harmonic transition-state theory on r2SCAN+rVV10//rev-vdW-DF2 predicts that the reaction H2* → 2 H* on Ni-terminated δ-Ni2Si(100) (axes b < a < c) precovered with 5.7 SiCl per nm² (1.05 nm² cell) (remark: the same calculation in rev-vdW-DF2 missed its lab check on clean surfaces' barriers) has a log10 of the forward rate constant in s⁻¹ (200 °C) of 12.4, a log10 of the forward rate constant in s⁻¹ (300 °C) of 12.5, a log10 of the forward rate constant in s⁻¹ (400 °C) of 12.6, a log10 of the backward rate constant in s⁻¹ (300 °C, per site at unit coverages) of 10.4 and a log10 of the reaction probability per collision from the gas (300 °C, if the layer doesn't block it) of -0.1.